Mn2IrCo2PdAl2 in Imma; SevenNet-l3i5 (machine-learned potential); mean atomic volume: 13.2 Å3/atom